With LDA, we obtain for orthorhombic Mg1 Pb2 S1 Se2 (space group Imm2) (on the lattice of Pb2CdSSe2) a computed minimum direct band gap of 1.059 eV. Calculations on trigonal Cd1 Hg2 Te4 Zn1 (space group P3m1) with GW (G0W0 from HSE06) yield a computed minimum direct band gap of 0.762 eV. Calculations on rhombohedral Au1 Br1 Rb2 (space group R3̄m) with r²SCAN yield a computed minimum direct band gap of 3.380 eV. With rSCAN, we obtain for LiSbTe2 (space group R-3m) a computed minimum direct band gap of 1.032 eV. Calculations on tetragonal Al3 As1 P2 (space group I4̄m2) (+1.5% biaxial strain in the (001) plane, other dimensions held) with HSE06 yield a computed minimum direct band gap of 2.610 eV, a strain-induced change in total energy of 5.496 meV/atom and an avg. in-plane stress (+ = tension) of 2.748 GPa. Calculations on orthorhombic Cd2 Mg1 S2 Te1 (space group Imm2) with HSE06 yield a computed minimum direct band gap of 1.805 eV and a harmonic mean of the directional hole effective masses of 0.594 m_0. With r2SCANh, we obtain for NaBC (space group P63/mmc) a computed minimum direct band gap of 1.985 eV. Calculations on Zn5S2SeTe2 (space group Cm) (+2% biaxial strain in the (001) plane) with DD-r2SCANH+SOC yield a computed minimum direct band gap of 2.205 eV. Calculations on rhombohedral Cs1 Se2 Y1 (space group R3m) (on the lattice of CsScSe2) with SCAN yield a computed minimum direct band gap of 2.634 eV. Calculations on cubic H6 Ir1 K2 Na1 (space group Fm3̄m) (+0.8% biaxial strain in the (110) plane) with HSE06 yield a computed minimum direct band gap of 3.851 eV. With HSE06, we obtain for rhombohedral K3 Rb3 S2 Se3 Te1 (space group R3) (-1.5% uniaxial strain along [1-100]) a computed minimum direct band gap of 2.080 eV, a strain-induced change in total energy of 0.565 meV/atom and an axial stress under uniaxial loading (tensile positive) of -0.319 GPa. Calculations on orthorhombic Fr2 Te2 Zn1 (space group Ibam) with DD-PBE0 yield a computed minimum direct band gap of 3.010 eV. With revM06, we obtain for tetragonal Ba3 N2 O1 Zn1 (space group P4/mmm) a computed minimum direct band gap of 2.781 eV. With DD-RSH-CAM, we obtain for tetragonal Ca4 Ge1 Te5 (space group I4/mmm) a computed minimum direct band gap of 1.469 eV. With DD-RSH-CAM, we obtain for tetragonal Cl4 Cs2 F2 Se1 (space group I4/mmm) a computed minimum direct band gap of 5.209 eV. With HSE06, we obtain for stannite Cu₂ZnSiTe₄ (space group I4̄2m) a computed minimum direct band gap of 1.159 eV. Measurements on it find a band gap of 1.47 eV (stannite, 300 K, direct). Calculations on trigonal Ga1 O3 Pb1 (space group P3̄1m) with GW (G0W0 from HSE06) (remark: doubtful) yield a computed minimum direct band gap of 1.128 eV. Calculations on tetragonal B1 Cl1 (space group P4₂/nmc) (at 0.5 GPa) with HSE06+D3 yield a computed minimum direct band gap of 4.318 eV. With HSE12, we obtain for ZrHfSe2Te2 (space group P2/m) (remark: doubtful) a computed minimum direct band gap of 0.519 eV. With HSE06, we obtain for trigonal Mg1 S3 Se3 Zn5 (space group P3m1) (+2.4% biaxial strain in the (0001) plane) a computed minimum direct band gap of 2.743 eV. With DD-RSH-CAM, we obtain for cubic Li1 Ni1 Sc1 Sn1 (space group F4̄3m) a computed minimum direct band gap of 0.890 eV. With HSE06, we obtain for rhombohedral ordered GaP₀.₇₅As₀.₂₅ (space group R3m) a computed minimum direct band gap of 2.095 eV. Calculations on cubic copper(I) hexafluorophosphate (CuPF₆) (space group Fm3̄m) with LDA (VWN) yield a computed minimum direct band gap of 0.752 eV. Calculations on rhombohedral Nb2 O8 Pb3 (space group R3̄m) (on the lattice of Ba3Nb2O8) with DD-RSH-CAM yield a computed minimum direct band gap of 5.254 eV.